DFT results

r2SCAN predicts that CdTe in F-43m (in hydrostatic tension) (remark: past the first instability in r2SCAN) has a volume change (at 12% mean linear strain) of 40.5 %, a volume change (at 14% mean linear strain) of 48.2 %, a volume change (at 16% mean linear strain) of 56.1 %, a volume change (at 18% mean linear strain) of 64.3 % and a volume change (at 20% mean linear strain) of 72.8 %.